Calculated properties

V2Mn2C3 in R-3m, (0001) surface / r2SCAN / E_surf 1.68 J/m2
CaCl₂(211) surface in No. 225 / r2SCAN / E_surf 0.30 J/m2
Mo2Re2H3 in Pbam, (021) surface / r2SCAN / E_surf 2.53 J/m2
BeAl₂SiN₄(110) surface in No. 31 / r2SCAN / E_surf 2.15 J/m2
VMn₄H₅(310) surface in No. 87 / r2SCAN / E_surf 1.19 J/m2
Zn2SiO4 in Fddd, (101) surface / r2SCAN (remark: perhaps lowered by a distortion) / E_surf 0.74 J/m2
Na₄CdO₃(101̄) surface in No. 9 / r²SCAN+rVV10 / E_surf 0.65 J/m2
FePd₂ZnP(102) surface in No. 129 / r2SCAN / E_surf 1.25 J/m2